Computed values

## Mg2YZn3 (space group P4/mmm)
r2SCAN+SOC results
ΔHf: -0.20 eV/atom

## Pb2SnSTeSe (space group Imm2)
LDA results
minimum optical phonon frequency ω_min at the Γ point (imaginary modes negative): -50.99 cm^-1

## BaMg2Cu (space group R3m)
GGA-PBEsol results
Debye temperature ΘD from the average sound velocity: 194.5 K

## BaAl2AgGe (space group I4mm)
HSE06 results
N(E) within ~0.2 eV of EF: 0.269 states/eV per atom